Calculated properties

At the r²SCAN+rVV10 level, YInP2 in P3m1 shows a density of 4.47 g/cm3, a signed distance to the hull of all other phases (positive above) of 234 meV per atom and an energy of cohesion of 4.41 eV per atom.

According to DFT-r2SCAN, GeHSc in Cmcm has a density of 4.98 g/cm3, a signed distance to the hull of all other phases (positive above) of 35 meV per atom, an energy of cohesion of 4.05 eV per atom and a density of states at the Fermi level of 0.23 per eV per atom.

According to DFT-r2SCAN, lanthanum gold silicide (LaAu2Si2) in I4/mmm has a density of 9.98 g/cm3, a signed distance to the hull of all other phases (positive above) of -34 meV per atom, an energy of cohesion of 4.72 eV per atom and a density of states at the Fermi level of 0.26 per eV per atom.

At the r²SCAN+rVV10 level, palladium cadmium arsenide (Pd5CdAs) in P4/mmm shows a density of 10.63 g/cm3, a signed distance to the hull of all other phases (positive above) of 75 meV per atom, an energy of cohesion of 4.14 eV per atom and a density of states at the Fermi level of 0.36 per eV per atom.

At the r²SCAN+rVV10 level, O7Se2W in P1 shows a density of 5.39 g/cm3, a signed distance to the hull of all other phases (positive above) of 63 meV per atom and an energy of cohesion of 4.70 eV per atom.

At the DFT-r2SCAN level, hafnium indium boride (Hf2InB) in P63/mmc shows a density of 10.55 g/cm3, a signed distance to the hull of all other phases (positive above) of 52 meV per atom, an energy of cohesion of 5.84 eV per atom and a density of states at the Fermi level of 0.48 per eV per atom.

At the r²SCAN+rVV10 level, CaGeTe2 in Fd-3m shows a density of 5.18 g/cm3, a signed distance to the hull of all other phases (positive above) of 101 meV per atom and an energy of cohesion of 3.72 eV per atom.

According to r²SCAN+rVV10, L12 InLa3 in Pm-3m has a density of 6.90 g/cm3, a signed distance to the hull of all other phases (positive above) of 5 meV per atom, an energy of cohesion of 4.23 eV per atom and a density of states at the Fermi level of 1.31 per eV per atom.

According to DFT-r2SCAN, ThPaN2 in R-3m has a density of 12.66 g/cm3, a signed distance to the hull of all other phases (positive above) of -4 meV per atom, an energy of cohesion of 7.24 eV per atom and a density of states at the Fermi level of 0.53 per eV per atom.

As measured, BHO2 (phase not stated) has a density of 2.486 g/cm³. According to DFT-r2SCAN, BHO2 in Pmn21 has a density of 2.85 g/cm3, a signed distance to the hull of all other phases (positive above) of 154 meV per atom and an energy of cohesion of 5.41 eV per atom.

According to DFT-r2SCAN, lanthanum yttrium iron boride (LaYFe4B4) in P4/mmm has a density of 6.38 g/cm3, a signed distance to the hull of all other phases (positive above) of 65 meV per atom, an energy of cohesion of 5.43 eV per atom and a density of states at the Fermi level of 0.45 per eV per atom.

At the DFT-r2SCAN level, titanium technetium hydride (TiTcH) in P4/mmm shows a density of 7.45 g/cm3, a signed distance to the hull of all other phases (positive above) of 135 meV per atom, an energy of cohesion of 4.77 eV per atom and a density of states at the Fermi level of 0.33 per eV per atom.